Computed values

- B<sub>2</sub>CoFe<sub>2</sub>Mn (Cm, no. 8), biaxial ε<sub>∥</sub> = +1.6%, (001) plane: DFT (PBE) V/N 9.0 Å³ per atom
- L12 Au<sub>3</sub>Pt, +1% [111] uniaxial strain: r2SCAN meta-GGA (remark: doubtful: the k-mesh, or the interpolation on it, may be too coarse) DOS within ~0.2 eV of E<sub>F</sub> 0.428 states/eV per atom, Fermi velocity averaged over the Fermi surface 7.240 10⁵ m/s
- caesium antimonide (Fm-3m, no. 225), at 2 gigapascals: DFT-LDA (remark: doubtful) static k value 16.5
- AsCdPRb<sub>4</sub> (R3m, no. 160): r2SCAN meta-GGA electron effective mass m* 0.27 m0
- In<sub>2</sub>SSe (P-1, no. 2): MACE-MPA-0+D3(BJ) (machine-learned potential) V/N 24.9 Å³ per atom
- N<sub>3</sub>TaVW (Amm2, no. 38), at 6 gigapascals: PET-OMAD-S (machine-learned potential) V/N 9.6 Å³ per atom
- anti-Ruddlesden–Popper As<sub>2</sub>Ba<sub>4</sub>O (I4/mmm, no. 139), biaxial ε<sub>∥</sub> = +2.4%, (100) plane: DFT (PBEsol) electron effective mass m* 0.21 m0
- Al<sub>2</sub>Co<sub>6</sub>Fe<sub>3</sub>In (Immm, no. 71), biaxial ε<sub>∥</sub> = -1.2%, (001) plane: DFT (PBEsol) magnetic moment per atom 1.24 Bohr magnetons per atom